clean W(110) surface, reaction Hf(NMe2)4 → C8H23HfN4* + H* (by C-H scission; Hf(NMe2)4 = tetrakis(dimethylamido)hafnium) at a full inhibitor layer of aniline (bound by aniline → C6H6N* + ½ H2; 2.7 per nm²), less one molecule per cell,, 1.48 nm² of surface per supercell / r2SCAN+rVV10 / dTS(C–H), reacting atoms: 1.54 angstrom / dTS(H–W), reacting atoms: 1.85 angstrom / dTS(C–W), reacting atoms: 2.60 angstrom
clean Ru(0001) surface, reaction CoCp2 → C10H9Co* + H* (by C-H scission; CoCp2 = bis(cyclopentadienyl)cobalt) at a full inhibitor layer of acetylacetone (enol) (bound by Hacac → C5H7O2* + ½ H2; 2.5 per nm²), less one molecule per cell,, 1.57 nm² of surface per supercell / r2SCAN+rVV10 / dTS(C–H), reacting atoms: 1.50 angstrom / dTS(H–Ru), reacting atoms: 1.66 angstrom / dTS(C–Ru), reacting atoms: 2.05 angstrom